Computed values

LAK on r2SCAN geometries predicts that an O atom (bonded to 3 In; 3.84 Å from the defect) at an O vacancy holding two H (charge 0; as two H on metals; the missing O was bonded to 1 In, 1 Ga and 2 Zn; nearest metals Ga at 1.9 Å, Zn at 2.2 Å, In at 2.4 Å, Zn at 2.5 Å and Ga at 3.5 Å) in a-InGaZnO4 (cooling rate 3 K/ps) (remark: such values missed their lab check; a learned potential made the glass) has an oxygen-17 quadrupolar coupling C_Q of 3.29 MHz.
LAK on r2SCAN geometries gives an O atom (bonded to 2 Ga and 1 Zn; 3.84 Å from the defect) at an O vacancy holding two H (charge +2; as one H on metal and a hydroxyl; the missing O was bonded to 2 In and 2 Ga; nearest metals Ga at 1.8 Å, Ga at 2.2 Å, In at 2.4 Å, In at 2.5 Å and Zn at 3.5 Å) in non-crystalline In–Ga–Zn oxide with [In]:[Ga]:[Zn] = 4:2:3 (remark: such values missed their lab check; a learned potential made the glass) an oxygen-17 quadrupolar coupling C_Q of 3.97 MHz.